Calculated properties

r2SCAN+rVV10 gives Hf0.5Zr0.5O2 (polar orthorhombic Pca2₁) doped with Sr on 6.25% of the cation sublattice and charge-balanced by vacancies on 3.12% of O sites ((001) film at -2% biaxial strain, one quasi-random Hf15Zr15Sr2O62 cell, uniform polarization reversal with the polar and spacer layers swapping roles) (remark: this method missed its lab check; real films switch at far lower fields) an intrinsic Ec from the steepest slope of the path (forward) of 7.8 MV/cm and an Ec (intrinsic, max. path slope, backward) of 1.9 MV/cm.
r2SCAN-D4//ωB97X-D3(BJ) gives the gas-phase dissociation Ni(Me-amd)2 → Ni(Me-amd) + Me-amd (Me-amd: N,N'-dimethylacetamidinato) (remark: not checked against measurements) a D_0 of 3.85 eV.
HISS predicts that an As vacancy near the Al2O3/Ga-terminated GaAs(001) interface (1.7 Å into the GaAs from interface 1, the upper cation-terminated (001) face of GaAs against Al2O3) (remark: one site in one model; the defect moves or rebonds away from this site; includes a wider rearrangement of the stack; the same calculation in HSE06 missed its lab check) has an E(-1/-3) − EV, with EV of GaAs of 1.55 eV.
DD-r2SCAN predicts that Bi(Y) in cubic Y2O3 in Ia-3, cubic (on the Y site with 6 O neighbours at a mean 2.28 Å, net spin 0 μB at charge 0 and 1 μB at charge -1) (remark: one charge is never the lowest (negative U)) has a mass-weighted lattice relaxation ΔQ between the 0 and -1 charge states of 4.95 amu^½ Å and a largest atomic displacement between the 0 and -1 charge states of 0.31 Å.
r2SCAN ΔSCF on HSE06 geometries gives a Zr atom (bonded to 7 O at 2.06 to 2.28 Å; 3.3 Å from the defect's centre; 4.9 Å into the amorphous ZrO2 from the other interface) at interstitial H (charge +1; 5.1 Å into the amorphous ZrO2 from the interface) in a stack of amorphous ZrO2/amorphous Al2O3 heterostructure (remark: atoms' shifts narrowly missed their lab check; one small model of the interface; includes a wider rearrangement of the stack) a Zr 3d chemical shift from the average binding energy in the bulk-like region of the amorphous ZrO2 in the absence of the defect of -0.10 eV.
RPBE//rev-vdW-DF2 predicts that CCF3 adsorbed on the Ir (100) facet (remark: the same calculation in rev-vdW-DF2 missed its lab check) has a formation energy w.r.t. CH4(g) + HF(g) + H2(g) of 3.76 eV.
PBE0-D3(BJ)//ωB97X-D3(BJ) predicts that the gas-phase protolysis Ru(Me-amd)2(CO)2 + N2H4 → Ru(Me-amd)(NH2NH)(CO)2 + HMe-amd (HMe-amd: N,N'-dimethylacetamidine, Me-amd: N,N'-dimethylacetamidinate) (remark: the same calculation in ωB97M-V missed its lab check on activation energies; the saddle lies below the separated products) has an activation enthalpy at 298 K relative to the separated reactants on the singlet surface of -29.6 kJ mol⁻¹.
HSE predicts that the Y(La)-V(O) associate in A-type La2O3 (charge -1, spin 1/2, on the O site with 6 La at a mean 2.73 Å, about C1 symmetry, nucleus: O with 1 Y at 2.29 Å and 3 La at 2.31 to 2.35 Å, 4.56 Å from the atom with the most spin) (remark: this charge is never the stable one; the defect's images may have set the spin's place) has a principal component of A(¹⁷O) with the smallest absolute value of 1.07 MHz, a ¹⁷O HFC principal value Aii (second largest in magnitude) of 1.14 MHz, a largest-magnitude principal value of the ¹⁷O hyperfine tensor of -9.51 MHz and a core spin-polarisation contribution to A_iso(¹⁷O) of 2.49 MHz.
TASK gives an Al vacancy near the interface of SiO2 on the polar faces of Al0.25Ga0.75N (5.8 Å into the Al0.25Ga0.75N from interface 1, the metal face, (0001), of Al0.25Ga0.75N against SiO2, at a site bonded to 4 N) (remark: one site in one model; the defect moves or rebonds away from this site; not converged with the cell's size; an unsure charge correction; the same calculation in HSE06 missed its lab check) an E(+3/0) − EV, with EV of Al0.25Ga0.75N of 0.49 eV.
DD-RSH-CAM predicts that C(i) in cubic Zn7MgSe8 in F-43m, cubic (an ordered alloy) (remark: a lower state may be missing; this method missed its lab check) has an ε(-1/0) − Ev of 2.46 eV, an Ec − ε(-1/0) of 0.74 eV, an ε(-2/-1) − Ev of 2.87 eV and an Ec − ε(-2/-1) of 0.33 eV.
TASK on r2SCAN geometries predicts that BP (F-43m) with C on 6.25% of the B sites (2.7×10²¹ cm⁻³) (periodic array of neutral dopants, at the undoped r2SCAN lattice, no spin-orbit coupling) (remark: not checked against measurements) has an impurity scattering potential for electrons (rms matrix element times cell volume) at q = 1.39 Å⁻¹ and 0.10 eV from the conduction band edge of 70 eV Å³.
GGA-PBEsol gives the band of the antisymmetric Si-C stretch of CH3 bonded to Si (mixed with the motion of the slab's own bonds; rock of CH3 bonded to Si; 2 modes per cell) at the reacting site before the step O-SiMe3* + HfCl4 → O-HfCl3* + SiMe3Cl (earlier: SiMe3(NMe2) binds at O-H and loses NMe2 as HNMe2) on α-cristobalite SiO2(101) with a single-silanol density of 4.9 nm⁻² (1.6 nm² cell) (remark: not checked against measurements; less sure, as it couples to atoms that were held) an infrared intensity I⊥ (per cell, field perpendicular to the surface plane) of 0.1 km/mol.